Computed values

r2SCAN on HSE06 geometries gives Ga on Si's site next to S on O's site in α-quartz SiO2 [P3221] (charge 0, spin 1/2, about C1 symmetry, nucleus: S with 1 Si at 2.12 Å and 1 Ga at 2.34 Å, part of the defect and with the most spin) (remark: the isotropic part lacks core polarization) an A_iso(³³S) of 50.9 MHz and a dipolar part T of the ³³S hyperfine tensor (A∥ = A_iso + 2T) of 78.5 MHz. PBEsol on HSE06 geometries gives a defect pair of substitutional sulfur on the carbon site and a silicon-site vacancy (S(C)–V(Si)) in 4H-carborundum (4H polytype, charge +1, spin 3/2, on the hexagonal site of Si and the quasi-cubic site of C, about Cs symmetry, nucleus: S with 3 Si at 2.19 to 2.20 Å, part of the defect, 3.01 Å from the atom with the most spin) (remark: a state with opposed spins is lower; the ground state is unsure; the isotropic part lacks core polarization) an A_iso(³³S) of 26.5 MHz and a dipolar part T of the ³³S hyperfine tensor (A∥ = A_iso + 2T) of 2.88 MHz. DD-PBE0 on HSE06 geometries predicts that a defect pair of substitutional sulfur on the oxygen site and substitutional silicon on the hafnium site (S(O)–Si(Hf)) in monoclinic hafnium dioxide [P2_1/c] (charge -1, spin 1/2, on the O site with 4 Hf at a mean 2.20 Å, about C1 symmetry, nucleus: S with 1 Si at 2.26 Å and 3 Hf at 2.46 to 2.50 Å, part of the defect, 2.26 Å from the atom with the most spin) (remark: this charge is never the stable one; the isotropic part lacks core polarization) has an A_iso(³³S) of 123 MHz and a dipolar part T of the ³³S hyperfine tensor (A∥ = A_iso + 2T) of 4.58 MHz.